Computed values

[r2SCAN+rVV10] CsI (Fm-3m): bulk modulus B = 11 GPa; vs experimental value: CsI (B2 (CsCl-type), Pm-3m): bulk modulus = 11.9 GPa
[hybrid DFT (HSE06)] TiP3O9 (Cc, no. 9): max. abs. magnetic moment per Ti atom (within atomic spheres) = 0.73 μ_B
[DFT (r2SCAN)] MgIn19 (P4/mmm): Re(ε) at 633 nm = -42, ε″(633 nm) = 16
[r2SCAN shifted to the HSE06 gap] SrTiF6 (R-3m): direct absorption edge (α = 1 μm⁻¹) = 6.79 eV, calculated excess of the optical onset over the energy gap = 0.21 eV, direct absorption edge (α = 10 μm⁻¹) = 6.99 eV, direct optical absorption coefficient α at λ = 589 nm = 0.00 per μm, ideal solar conversion efficiency of a 0.5 micron thick PV cell without phonon-assisted absorption = 0.0 %
[hybrid DFT (HSE06)] ScSiTe3 (P-31m, no. 162): calculated minimum direct band gap = 1.67 eV, calculated SOC-corrected band gap = 0.97 eV, calculated smallest same-k valence-to-conduction gap with SOC = 1.52 eV
[r2SCAN+rVV10] SrLa2As3 (P-3m1): plasma frequency = 2.64 eV, v_F,rms = 2.99 ×10⁵ m/s, λ × ρ_0 = 22.8 ×10⁻¹⁶ Ω m², lowest Drude plasma frequency = 2.17 eV, ħω_p (max) = 2.84 eV, resistivity scaling figure of merit ρλ for the best axis = 20.3 ×10⁻¹⁶ Ω m²
[r2SCAN with spin–orbit coupling] Mn3S4 (P-1, no. 2): magnetic anisotropy constant K = 0.69 MJ/m³, magnetic anisotropy energy (MAE) = 0.18 meV per magnetic atom
[r2SCAN+U] Ni2Mn3W(PO4)6 (P1, no. 1): magnitude of the Ni spin magnetic moment with spin-orbit coupling = 1.74 μ_B, net spin moment with SOC = 9.00 μB per formula unit